DFT results

Ba2InGa4Sn3 [P-4m2, no. 115] / r2SCAN / computed band gap 0.00 eV
NbPtCuZn [F-43m, no. 216] / r2SCAN / formation energy -0.36 eV/atom